rVV10 predicts that Sr$_2$Bi$_2$Te$_5$ (space group P$\bar{3}$m1, No. 164) has a lowest optical phonon at the zone centre (negative if imaginary) of -33.05 cm⁻¹. GFN1-xTB (tight binding) gives SnSi$_6$C (space group Cm, No. 8) a lowest optical phonon at the zone centre (negative if imaginary) of 44.35 cm⁻¹. DFT-LDA predicts that YAlN$_2$ (space group R$\bar{3}$m, No. 166) has a lowest optical phonon at the zone centre (negative if imaginary) of 170.4 cm⁻¹. GFN1-xTB (tight binding) gives ordered AlP$_{0.5}$As$_{0.5}$ (space group P$\bar{4}$m2, No. 115) a lowest optical phonon at the zone centre (negative if imaginary) of 85.37 cm⁻¹. DFT (PBE) predicts that RuSi$_2$ (space group Fm$\bar{3}$m, No. 225) (fixed CoSi$_2$ cell) has a lowest optical phonon at the zone centre (negative if imaginary) of 376.2 cm⁻¹. DFT (PBEsol) predicts that Bi$_3$Sb (space group Pm, No. 6) has a lowest optical phonon at the zone centre (negative if imaginary) of 23.12 cm⁻¹. DFT (PBE) gives 2H-GaAs (biaxial ε$_∥$ = -2.4%, (0001) plane) a lowest optical phonon at the zone centre (negative if imaginary) of 55.28 cm⁻¹. PBE+D3(BJ) gives Cd$_2$PCl (space group R3m, No. 160) a lowest optical phonon at the zone centre (negative if imaginary) of 32.63 cm⁻¹.